First-principles data

| compound | symmetry | theory | result |
|---|---|---|---|
| Y6Al2O | Fm-3m | r²SCAN | D_calc 4.57 g/cc; energy relative to the most stable decomposition products 77 meV per atom; cohesive energy (E_coh) 4.72 eV atom⁻¹; electronic DOS g(E_F) 0.67 per eV per atom |
| Cu8Ga | I4/mmm | r²SCAN | D_calc 9.08 g/cc; energy relative to the most stable decomposition products 5 meV per atom; cohesive energy (E_coh) 3.82 eV atom⁻¹; electronic DOS g(E_F) 0.30 per eV per atom |
| TaWB2 | Amm2 | r²SCAN | D_calc 14.91 g/cc; energy relative to the most stable decomposition products -7 meV per atom; cohesive energy (E_coh) 7.72 eV atom⁻¹; electronic DOS g(E_F) 0.33 per eV per atom |
| Cu2MgV2O8 | P-1 | r²SCAN+U | D_calc 4.12 g/cc |